DFT results

1. La4SBr5 in #12: r²SCAN+rVV10 volume-normalized absorption cross section of a small nanosphere in water (400–700 nm) 30 μm²/μm³, volume-normalized absorption cross section of a small nanosphere in water (700–1350 nm) 11 μm²/μm³
2. Y4AuTeS2 in #10: r²SCAN volume-normalized absorption cross section of a small nanosphere in water (400–700 nm) 31 μm²/μm³, volume-normalized absorption cross section of a small nanosphere in water (700–1350 nm) 8.1 μm²/μm³
3. SrLa3Ni in #221: r²SCAN volume-normalized absorption cross section of a small nanosphere in water (400–700 nm) 22 μm²/μm³, volume-normalized absorption cross section of a small nanosphere in water (700–1350 nm) 6.4 μm²/μm³
4. RuIrGaAl in #216: r²SCAN volume-normalized absorption cross section of a small nanosphere in water (400–700 nm) 15 μm²/μm³, volume-normalized absorption cross section of a small nanosphere in water (700–1350 nm) 14 μm²/μm³
5. PdPt2Zn3 in #123: r²SCAN volume-normalized absorption cross section of a small nanosphere in water (400–700 nm) 22 μm²/μm³, volume-normalized absorption cross section of a small nanosphere in water (700–1350 nm) 5.7 μm²/μm³
6. BaCuGe in #187: r²SCAN volume-normalized absorption cross section of a small nanosphere in water (400–700 nm) 32 μm²/μm³, volume-normalized absorption cross section of a small nanosphere in water (700–1350 nm) 4.2 μm²/μm³
7. ordered Hf0.5Zr0.5As0.5P0.5 in #186: r²SCAN volume-normalized absorption cross section of a small nanosphere in water (400–700 nm) 16 μm²/μm³, volume-normalized absorption cross section of a small nanosphere in water (700–1350 nm) 5.5 μm²/μm³
8. La2NiSi3 in #191: r²SCAN volume-normalized absorption cross section of a small nanosphere in water (400–700 nm) 14 μm²/μm³, volume-normalized absorption cross section of a small nanosphere in water (700–1350 nm) 5.0 μm²/μm³
9. TaNi12Ge3 in #123: r²SCAN volume-normalized absorption cross section of a small nanosphere in water (400–700 nm) 14 μm²/μm³, volume-normalized absorption cross section of a small nanosphere in water (700–1350 nm) 2.5 μm²/μm³
10. Tb5Au2Bi in #140: r²SCAN volume-normalized absorption cross section of a small nanosphere in water (400–700 nm) 22 μm²/μm³, volume-normalized absorption cross section of a small nanosphere in water (700–1350 nm) 6.5 μm²/μm³
11. YRh6Zn5 in #71: r²SCAN volume-normalized absorption cross section of a small nanosphere in water (400–700 nm) 18 μm²/μm³, volume-normalized absorption cross section of a small nanosphere in water (700–1350 nm) 6.8 μm²/μm³
12. Sr3Zn3Si in #12: r²SCAN volume-normalized absorption cross section of a small nanosphere in water (400–700 nm) 22 μm²/μm³, volume-normalized absorption cross section of a small nanosphere in water (700–1350 nm) 8.0 μm²/μm³